periodic (111) heterostructure of alternating SrZrO3 and BaZrO3 perovskite layers, 1 and 1 cation planes in turn, stress-free, space group Pmn21, pseudocubic axes a ≤ b ≤ c
functional: DFT (LDA)
remark: not checked against measurements
average a-axis polar displacement of zirconium atoms: 0.000 Å
site-averaged Zr polar displacement δb: 0.011 Å
average c-axis polar displacement of zirconium atoms: 0.011 Å

hydroxylated m-HfO2(-111) with 2.3 terminal OH, 2.3 bridging OH and 2.3 H2O per nm², Hf atom (bonded to 4 N, and to O of the surface) of intact adsorbed Hf(NMe2)4, areal coverage of 0.76 per square nanometer
functional: r²SCAN+rVV10
remark: at best metastable, as a reacted form is lower; a bond of the surface opens
shortest Hf–N bond length: 2.04 Å
length of the longest hafnium–nitrogen bond: 2.23 Å
Hf–O bond length to the surface: 2.34 Å
height z (z = 0 at the top heavy atom of the adsorbate-free surface): 1.5 Å